When Ca-doped polar orthorhombic ZrO2 (Pca2₁) with Ca on 3.12% of cation sites and charge-compensating vacancies on 1.56% of O sites (one Zr31CaO63 quasi-random supercell as a single-domain (111) film, equibiaxial strain of +2%, Voigt axes set with 1 on the long axis and 3 on the polarization vector counted from the fluorite structure) is calculated with DFT (LDA) (remark: not checked against measurements), the elastic stiffness constant C44 is 68 GPa, the elastic stiffness constant C55 is 64 GPa and the elastic stiffness constant C66 is 94 GPa.
We ran PBEsol ΔSCF on r2SCAN+rVV10 geometries on a surface Ru atom (bonded to 9 Ru, and to N of the adsorbate; 0.1 Å above the adsorbate-free surface's top heavy atom; one of 2 alike) beside the adsorbed product of the step Ti(NMe2)4 → Ti(NMe2)3* + NMe2* on pristine Ru(0001) (areal coverage of 0.99 per square nanometer) (remark: its lab check passed, but had no case like this; the product may have lower forms) and found that its Ru 3d5/2 binding energy (referenced to the Fermi level, calibrated to one measured line) is 279.79 eV and its ΔBE(Ru 3d5/2) vs. the substrate peak is -0.20 eV.
We ran RPBE on copper at the Σ5 (310)[001] symmetric tilt grain boundary in fcc iridium (Γ = 1/0.94 atoms/nm²) (remark: the same calculation in r2SCAN missed its lab check) and found that its ΔE_seg for the most stable segregation site, bulk Ir substitutional reference (negative = attractive) is -0.28 eV.
We ran DFT-r2SCAN on one H atom captured by the Nb monovacancy in tetragonal NbAl3 (space group I4/mmm) (H coordinated by 4 Al) (remark: rough, from a coarse k-mesh) and found that its Ω_rel is -1.6 Å³.
We ran DFT-PBEsol on tetragonal (P42/nmc) Hf0.5Zr0.5O2 with Ba on 3.12% of the cation sites and compensating vacancies on 1.56% of the O sites (clamped to the polar phase's (111) plane at -2% biaxial strain, in its own lowest orientation, one quasi-random Zr16Hf15BaO63 cell) (remark: not checked against measurements; the tetragonal cell is distorted, and is tetragonal only on average) and found that its average high-frequency dielectric constant ε∞ is 5.20.
We ran HSE06 on r2SCAN geometries on an O atom (bonded to 1 In, 1 Ga and 1 Zn; 2.67 Å from the defect) at an O vacancy (charge 0; the missing O was bonded to 1 In, 1 Ga and 2 Zn; nearest metals Ga at 1.6 Å, Zn at 1.8 Å, In at 2.2 Å, Zn at 2.6 Å and Ga at 3.5 Å) in amorphous InGaZnO4 of low density (5.53 g/cm³) (remark: such values missed their lab check; a learned potential made the glass; the sign means little, as η is near 1) and found that its ¹⁷O NMR quadrupolar coupling parameter C_Q is 5.84 MHz.
We ran DFT (LDA) on polar orthorhombic (Pca21) HfO2 with Nd on 6.25% of the cation sites and compensating vacancies on 1.56% of the O sites ((001) film at +2% biaxial strain, one quasi-random Hf30Nd2O63 cell, single domain, axis 1 the long one and 3 along the polarization as counted from fluorite) (remark: not checked against measurements) and found that its elastic stiffness constant C11 is 302 GPa, its elastic stiffness constant C22 is 366 GPa, its elastic stiffness constant C33 is 343 GPa, its elastic stiffness constant C23 is 114 GPa, its elastic stiffness constant C13 is 95 GPa and its elastic stiffness constant C12 is 103 GPa.
We ran PBEsol ΔSCF on HSE06 geometries on an In atom (bonded to 2 P at 2.55 Å and 2 As at 2.62 Å; 0.8 Å into the InP from the interface) in a stack of In0.5Ga0.5As coherently grown on (001)-oriented InP (remark: atoms' shifts narrowly missed their lab check; one small model of the interface; the alloy is an ordered stand-in; includes this model's interface dipole) and found that its In 3d core-level shift with respect to the mean binding energy in the In0.5Ga0.5As interior is 0.06 eV, its initial-state contribution to the In 3d core-level shift relative to the mean line inside the In0.5Ga0.5As is 0.02 eV and its ΔBE(In 3d) from final-state screening (vs. In0.5Ga0.5As interior average) is 0.04 eV.
We ran r2SCAN ΔSCF on r2SCAN+rVV10 geometries on an O atom (in C9H23Al2O2; bonded to C and 2 Al; one of 2 alike) of the adsorbed product of the step O-SiMe3* + [AlMe2(OiPr)]2 → O-Al2Me3(OiPr)2* + SiMe4 (earlier: SiMe3(NMe2) binds at O-H and loses NMe2 as HNMe2) on α-cristobalite SiO2(101) slab with single (Q3) silanols at a coverage of 4.9 nm⁻² (areal coverage of 0.61 per square nanometer) (remark: its lab check passed, but had no case like this; the product may have lower forms) and found that its O 1s core-level binding energy (CLBE, from the surface's pre-adsorption vacuum level, aligned to one measured peak) is 537.91 eV, its ΔBE(O 1s) vs. the substrate peak is -0.06 eV, its O 1s CLS in the initial-state approximation, relative to the substrate peak is 0.14 eV and its screening component of the substrate-referenced oxygen 1s binding-energy shift is -0.20 eV.
When wurtzite ZnO with Sr on 8.33% of the cation sites (stress-free, one quasi-random Zn44Sr4O48 cell, single domain) is calculated with DFT (LDA) (remark: the same calculation in r2SCAN+rVV10 missed its lab check), the piezoelectric coefficient d33 is 15.0 pm/V, the piezoelectric coefficient d31 is -7.4 pm/V, the piezoelectric coefficient d15 is -14.7 pm/V and the d33,f of a substrate-clamped film along the c axis is 6.64 pm/V.
We ran binary-encounter-Bethe (BEB) theory on Hartree-Fock orbitals with an ωB97M-V threshold on gaseous MoCl5(OH) (name: pentachloro(hydroxo)molybdenum) (remark: not checked against measurements; Hartree-Fock's electronic state may differ from DFT's) and found that its total electron impact ionisation cross-section at 100 eV is 19.6 Å², its total electron impact ionisation cross-section at 200 eV is 15.6 Å², its total electron impact ionisation cross-section at 500 eV is 9.15 Å² and its total electron impact ionisation cross-section at 1000 eV is 5.55 Å².
We ran r2SCAN+rVV10//rev-vdW-DF2 on dissociation of adsorbed C2H2 into 2 adsorbed CH on Mo(321) (remark: the same calculation in rev-vdW-DF2 missed its lab check) and found that its transition-state energy relative to the adsorbed reactant is 1.37 eV and its saddle-point energy with respect to the gaseous reactant is -2.80 eV.